DFT results

formula & space group & functional & remark & result \\
\hline
LuSm & Fd-3m, #227 & r2SCAN meta-GGA & 4f moments left out & net magnetic moment μ 0.00 Bohr magnetons per atom \\
Ba2Hg2Zn & Immm & r²SCAN+rVV10 & - & spectral bandwidth of optical hyperbolicity 0.00 eV; C* (CIE L*C*h) 18; L* 82; CIELAB red–green component -1; b* (yellowness/blueness) 18; plasma energy (minimum over polarisation directions) 2.35 eV \\
Sr2CaPN & Ima2 & r2SCAN meta-GGA & - & cell volume per atom 24.1 Å³/atom \\
CaCl2 & Pbcn & HSE06 hybrid DFT & - & net magnetic moment μ 0.00 Bohr magnetons per atom \\